Calculated properties

[r2SCAN on HSE06 geometries] wurtzite AlN, calcium substitutional on aluminum complexed with a nitrogen vacancy, charge +1, spin 1/2, about Cs symmetry, nucleus: N with 4 Al at 1.85 to 1.91 Å, 1.85 Å from the atom with the most spin, mean of 2 alike (remark: in a test radical the isotropic part was over 25% off the all-electron value): isotropic ¹⁴N hyperfine coupling a = 9.13 MHz, axial ¹⁴N hyperfine coupling b (A∥ = a + 2b) = 2.03 MHz
[DD-PBE0 on HSE06 geometries] wurtzite GaN, lithium substitutional on gallium complexed with a tin substitutional on gallium, charge 0, spin 1/2, about C1 symmetry, nucleus: N with 4 Ga at 1.95 Å, 2.99 Å from the atom with the most spin: isotropic ¹⁴N hyperfine coupling a = 3.70 MHz, axial ¹⁴N hyperfine coupling b (A∥ = a + 2b) = 2.83 MHz, quadrupole coupling eQVzz/h of ¹⁴N = 0.21 MHz, net spin on the atom (in its Voronoi cell) = 0.050 electrons